| Crystal | System | Method | Remark | Result |
|---|---|---|---|---|
| isolated slab with 8 metal-atom layers built from bulk P21/c ZrO2 in the (-101) orientation | clean surface, 1×2 supercell | r²SCAN+rVV10 | not checked against measurements; the k-mesh can miss a band edge | depth of the bulk conduction band minimum below the mean vacuum level of the two faces 2.53 eV |
| a free-standing (100) film of 8 cation layers cut from polar orthorhombic (Pca21) HfO2 | polar axis c, in-plane lattice relaxed, with areas as cut, bare | HSE06 on r²SCAN+rVV10 geometries | not checked against measurements; the k-mesh can miss a band edge | depth of the bulk conduction band minimum below the mean vacuum level of the two faces 2.88 eV |
| polar o-phase (Pca21) Hf0.5Zr0.5O2 (101) film with 8 layers of metal ions and vacuum on both sides | polarized along c, alternating planes of hafnium and zirconium, ion pairs added at 1 per 37 Å², Cl⁻ on the positive face and H⁺ on the negative face | one-shot HSE06 on r²SCAN+rVV10 orbitals and geometries | not checked against measurements; sensitive to the arrangement of H; the k-mesh can miss a band edge | electron affinity χ of the positively poled surface, referenced to the bulk conduction band minimum 2.47 eV; electron affinity from the bulk CBM at the negative polar surface 1.12 eV |